Calculated properties

[HSE06] rutile TiO2 (P42/mnm), Ni on Ti's site, charge -1, spin 1/2, about C2h symmetry: total nickel spin population = 0.96 electrons, total oxygen spin population = -0.05 electrons, total titanium spin population = 0.08 electrons
[DD-PBE0 on HSE06 geometries] rutile tin dioxide (P4₂/mnm), Ni(Sn) center, charge +1, spin 1/2, about C2v symmetry: total nickel spin population = -0.02 electrons, total oxygen spin population = 1.03 electrons, total tin spin population = -0.01 electrons